According to PBEsol on r2SCAN geometries, Rh at an Ti site in a-TiN (site average) (remark: not checked against measurements; a learned potential made the glass; only 2 sites gave a value; sites were chosen for an easy hop of the host's atom) has a vacancy binding energy, Eb, with a neighbouring Ti vacancy (positive if attractive) of -0.31 eV and an Ea(vacancy hop) − Ea(Ti self-hop), from barrier difference minus vacancy binding of -0.74 eV.

At the RPBE on r2SCAN geometries level, Y at an Ti site in a-TiSi (site average) (remark: not checked against measurements; a learned potential made the glass; sites were chosen for an easy hop of the host's atom) shows a vacancy binding energy, Eb, with a neighbouring Ti vacancy (positive if attractive) of 0.48 eV.

According to PBEsol on r2SCAN geometries, B at an Ti site in a-Ti42C17N41 (site average) (remark: not checked against measurements; a learned potential made the glass; some hops differ from the host atom's; only 1 site gave a value; sites were chosen for an easy hop of the host's atom) has a vacancy binding energy, Eb, with a neighbouring Ti vacancy (positive if attractive) of 0.02 eV and an Ea(vacancy hop) − Ea(Ti self-hop), from barrier difference minus vacancy binding of 0.85 eV.

According to RPBE on r2SCAN geometries, Re at an Ti site in a-Ti47N33O20 (site average) (remark: not checked against measurements; a learned potential made the glass; sites were chosen for an easy hop of the host's atom) has a vacancy binding energy, Eb, with a neighbouring Ti vacancy (positive if attractive) of -0.03 eV.